First-principles data

crystal; symmetry; case; measured; method; remark; result
Bi2Te3-type In2Te3; -; -; a = 4.27, c = 29.65 Å (tetradymite type, high-pressure phase); r2SCAN+D3(BJ); -; "lattice constant a 4.267 Å; lattice constant c 29.33 Å"
CuGeP2; -; slab cut parallel to the (110) plane, ~8 Å thick, indexed on the ordered crystal's axes, outermost P replaced by Sb; -; HISS; doubtful; calculated band gap 0.21 eV
Ga2HgSe2; C2/m; (010) surface plane, 9.3 Å slab; -; DFT-LDA; doubtful: it includes the strain energy of another functional's geometry; surface energy 0.58 J/m²
CrTiAs; P-62m; point defect Cr_As^0 (next to 3 Cr and 6 Ti), relative to the pure elements, supercell of 27 atoms; -; SevenNet-l3i5 (machine-learned potential); -; formation energy 2.16 eV
Pb3Mg2S4Se; R-3m; (11-20) surface plane, 6.0 Å slab; -; LAK; -; ionization potential 4.81 eV
ordered Mg0.5Zn0.5S; P3m1; point defect Cu_Mg, 1 in every 9 substituted; -; DFT (PBEsol); -; "net spin moment of the cell 0.999 μB; largest spin moment on one atom 0.337 μB"
baddeleyite TiO2; -; -; TiO2 (phase not stated): band gap 3.2 eV; DD-r2SCANH; -; "calculated widest gap near the Fermi level 4.064 eV; calculated gap between filled and empty levels 4.064 eV"
Cs2CaCl2I2; I4/mmm; Se substituting for I, 1 in 10; -; TM; -; "calculated widest gap near the Fermi level 3.700 eV; calculated gap between filled and empty levels 0.000 eV"
rutile IrO2; -; point defect Y_Ir, 1 in every 8 substituted; -; optB88-vdW; doubtful: it includes the strain energy of another functional's geometry; substitution energy -5.99 eV
Al3Ga3PAs5; P1; point defect Si_As (site 2 of 5), 1 in every 10 substituted; -; DFT (PBEsol); -; substitution energy 1.83 eV
Cu3AgPb2Te6; P1; -; -; hybrid DFT (HSE06); -; density of states within about 0.4 eV of the Fermi level 0.317 states/eV per atom
ordered In0.5Ga0.5Te0.5S0.5; Ima2; -; -; MACE-MPA-0 (machine-learned potential); doubtful: the cell and its end members may not have kept one structure; energy of mixing from InGaTe2 and InGaS2 in the I4/mcm structure 14.15 meV/atom
Pt2RhMg3; P-3m1; (10-10) surface plane, 3.8 Å slab; -; hybrid DFT (HSE06); doubtful: it includes the strain energy of another functional's geometry; surface energy 1.79 J/m²
Bi3ScO6; P2_1/c; (010) surface plane, 6.2 Å slab; -; hybrid DFT (HSE06); -; ionization potential 6.13 eV
CrPt5; Cmmm; (010) surface, 5.8 Å film; -; hybrid DFT (HSE06); -; work function 5.43 eV
ordered Sn0.375Ge0.375Si0.25; R3m; point defect V_Sn^0 (next to 1 Ge and 3 Sn), 32-atom host supercell; -; r2SCAN-L; -; density of states within about 0.4 eV of the Fermi level 0.238 states/eV per atom
PtRh4Ta5; P4/mmm; (110) surface plane, 6.0 Å slab; -; hybrid DFT (HSE06); -; work function 4.46 eV
ordered Hf0.6Zr0.4S1.8Te0.2; Cm; -; -; r2SCAN+rVV10; doubtful: it includes the strain energy of another functional's geometry; formation energy -1.78 eV per atom
Pd13B2; P-1; point defect Pt_Pd (site 6 of 7), 1 in every 26 substituted; -; DFT (r2SCAN); -; density of states within about 0.4 eV of the Fermi level 0.950 states/eV per atom
InAg3Ca; I4mm; (100) surface plane, 10.3 Å slab; -; DFT (r2SCAN); -; surface energy 0.78 J/m²
Ti2ZrSe6; C2/m; 2D sheet, thickness of 2 layers; -; r2SCAN+D3(BJ); -; ionization potential 5.49 eV
Mo4V5; I4/mmm; (110) surface plane, 12.9 Å slab; -; DFT (r2SCAN); -; surface energy 2.85 J/m²
VCs2F4; I4/mmm; -; -; DFT (r2SCAN); not the ground state; largest spin moment on one atom 2.418 μB
wolframite-type MoFeO4; -; -; -; DFT (PBEsol); -; bulk modulus 175 GPa